DFT results

tetragonal CaZnF4 (I4_1/a) by PET-MAD corrected by r²SCAN => magnitude of the volume change on melting 5 %, latent heat of melting per unit mass 336 kJ/kg